[r2SCAN+U+rVV10] CaO3 [Aea2]: magnetic moment = 0.00 μB per atom
[r2SCAN+rVV10] BaAl2O4 [P6322]: magnetic moment = 0.00 μB per atom